Computed values

SiHMe3 adsorbed on hydroxylated monoclinic ZrO2(-111), with 4.5 bridging OH per nm², coverage 0.75 per nm², intact
functional: RPBE-D3//r²SCAN+rVV10
remark: not checked against measurements
adsorption energy (negative if bound): -0.69 eV

atomic N adsorbed on Ir(111), with a quarter layer of O in fcc hollows (2×2), coverage 0.98 per nm²
functional: RPBE
remark: not checked against measurements
adsorption energy (negative if bound): -4.52 eV
E(adsorbate/surface) − E(surface) − ½E(N₂): 0.54 eV